HSEsol gives LaYCu₂O₆ (R32) a highest Gamma-point phonon wavenumber of the calculated cell of 628.9 cm⁻¹.
r2SCAN predicts that CuInBi (P6₃mc) (remark: without LO-TO splitting) has an ω_max(Γ) of 151 cm⁻¹.
SevenNet-l3i5 (machine-learned potential) predicts that YNiAuZn (R3m) has an enthalpy of formation of -0.53 eV per atom.
PBEsol gives CsAlTe₂ (I4/mcm) an enthalpy of formation of -0.78 eV per atom.